Task: estimate the BLYP result for As2In6N3P (P31m) (at a pressure of 6 GPa).
Answer: computed band-gap energy 0.00 eV

Task: estimate the SCAN0 result for InS2Sc (R-3m) ((0001) biaxial strain, ε_∥ = -1.5%, ε_⊥ = 0).
Answer: computed band-gap energy 1.65 eV

Q: What does HSE06 give for Ag2CdSiTe4 (I-42m)?
A: The computed band-gap energy is 1.10 eV.

Q: What does HSE06 give for As2AuCs4Cu (C2/m) (at a pressure of 8 GPa)?
A: The computed band-gap energy is 1.14 eV.

Q: What does optB88-vdW give for O2Sc (P-1)?
A: The computed band-gap energy is 0.00 eV.

Q: What does HSE06 give for BiK2S4Y (P2/m) (uniaxial strain ε = +1.5% along [100])?
A: The computed band-gap energy is 2.85 eV.

Task: estimate the r2SCAN-L result for Y3SnC (Pm-3m).
Answer: computed band-gap energy 0.00 eV

Q: What does r2SCAN+D3(BJ) give for CaY2O4 (Fd-3m)?
A: The computed band-gap energy is 4.81 eV.

Task: estimate the LDA result for AlAsGaIn2Sb3 (P1).
Answer: computed band-gap energy 0.15 eV

Task: estimate the PBE0 result for Cl3P (P-1).
Answer: computed band-gap energy 5.27 eV

Q: What does LDA give for As3CsMg4 (P4/mmm)?
A: The computed band-gap energy is 1.10 eV.

Task: estimate the HSE03 result for Au3Cu2In (P-6m2).
Answer: computed band-gap energy 0.00 eV

Q: What does r2SCAN give for CaOSrTe (P63mc)?
A: The computed band-gap energy is 1.97 eV.

Q: What does TPSSh give for MoN2Zn (P63/mmc)?
A: The computed band-gap energy is 0.77 eV.

Q: What does DD-r2SCANH give for BrCl5InLi2Rb (P1)?
A: The computed band-gap energy is 7.04 eV.

Q: What does DD-RSH-CAM give for Ag2CaSiTe4 (I-42m)?
A: The computed band-gap energy is 2.14 eV.

Q: What does r2SCAN0 give for IKO6Pt (P312) (under biaxial strain of -0.75% in the (11-20) plane)?
A: The computed band-gap energy is 4.90 eV.

Task: estimate the HSE06 result for CaCdOTe (P63mc).
Answer: computed band-gap energy 1.37 eV

Q: What does mBJ give for AsIn3PSb (Cm)?
A: The computed band-gap energy is 0.48 eV.

Q: What does LDA give for AuCu2Se4V (P-42m)?
A: The computed band-gap energy is 0.50 eV.

Q: What does DD-PBE0 give for InSiP (R3m)?
A: The computed band-gap energy is 1.24 eV.

Task: estimate the HISS result for Ca3SiS (Imma).
Answer: computed band-gap energy 1.24 eV

Task: estimate the WC result for BrClCuLi4N (Imm2) (under biaxial strain of -1% in the (010) plane).
Answer: computed band-gap energy 1.15 eV

Q: What does PBEsol+DMFT give for Mo3PtS7Te (P3m1)?
A: The computed band-gap energy is 0.00 eV.